r2SCAN+U predicts that Lu2 O6 W1 (space group No. 13) has a bulk modulus of 180 GPa.
r2SCAN gives the (114) surface of Mo4FeB3 (space group I4/mcm) a surface energy of 3.4 J/m2.
r2SCAN predicts that Hg1 Pd3 (space group No. 139) has a shear modulus of 41 GPa and a Young's modulus of 113 GPa.
r2SCAN gives B2 NiSi an energy of the cheapest swap of two unlike atoms of 0.68 eV.
DD-r2SCANH with spin-orbit coupling predicts that MgGa2O4 (space group P21/c) has an excess of the least direct gap over the band gap by DD-r2SCANH of 0.05 eV.
r2SCAN predicts that the (20-21) surface of IrZn (space group P-6m2) has a surface energy of 2.0 J/m2.
r2SCAN+rVV10 gives Hf1 N5 Sc5 (space group No. 12) a net magnetic moment of 0.0 μB/atom.
r2SCAN predicts that a neutral Pt vacancy in Ni9Pt2Sb (space group P-3m1) (Pt-rich) has a formation energy of 2.4 eV.